Simulation summary

- Fe2Na3O5 (P-1): r2SCAN+U crystal density 3.93 g/cm3
- Rh6ZrSi3P (P-6m2): r²SCAN E_f -0.95 eV per atom
- K2Sn(NH2)6 (R-3): AFQMC on cohesion (against r2SCAN) auxiliary-field quantum Monte Carlo correction to the cohesive energy 0.03 eV per atom
- ReSrLi3N3 (R-3): r²SCAN crystal density 5.76 g/cm3, energy above the convex hull of competing phases -32 meV atom⁻¹, crystal binding energy relative to isolated atoms 4.35 eV per atom
- CrCuO4 (I-4), element: Li: r²SCAN mean binding energy of Li in the voids 3.49 eV per atom, mean voltage on filling with Li 3.49 V, swelling on filling with Li 15.6 %, energy above rivals once filled with Li 67 meV per atom, mean voltage of filling it with Li 3.49 V
- Fe2BaRbO6 (Cm): r2SCAN+U E_f -1.72 eV per atom
- BiEu2NaO6 (R3), U: 5, valence: 3: r2SCAN+U, with Eu³⁺ and U = 5 eV energy position of the topmost occupied 4f state from r²SCAN+U -3.2 eV, position of the lowest unoccupied 4f level (r2SCAN+U) 2.4 eV
- OsWGe (F-43m): r²SCAN crystal density 14.38 g/cm3, crystal binding energy relative to isolated atoms 6.65 eV per atom, DOS at EF 0.047 per eV per atom
- VAlNaF6 (Imma): r²SCAN maximum on-site magnetic moment 2.24 Bohr magnetons, μ_0M_s 0.00 T, energy gain of the FM state over the most stable alternative spin configuration -27 meV per magnetic atom
- ScAuF8 (C2/m): r2SCAN+rVV10 E_f -2.28 eV per atom
- CuPtRhFe (F-43m): r²SCAN rigidity modulus 80.8 GPa, elastic modulus (E) 216 GPa
- Zn2Ni3F15 (P1): r2SCAN+U theoretical Eg 0.42 eV